DFT results

Task: estimate the HSE06+D3(BJ) result for the oxygen dangling bond (two hafnium neighbors) with added hydrogen close to the interface of amorphous HfO$_2$ on single-layer MoS$_2$ (z = 1.4 Å into amorphous HfO$_2$, with z = 0 at interface 2) (remark: one site in one model; a lower structure may be missing; not checked against measurements).
Answer: binding energy (positive if bound) relative to interstitial H 5.4 Å into the amorphous HfO2 (Fermi level at the VBM of monolayer MoS2) 0.13 eV, binding energy (positive if bound) relative to interstitial H 5.4 Å into the amorphous HfO2 (Fermi level at mid-gap of monolayer MoS2) 0.80 eV and binding energy (positive if bound) relative to interstitial H 5.4 Å into the amorphous HfO2 (Fermi level at the CBM of monolayer MoS2) 0.80 eV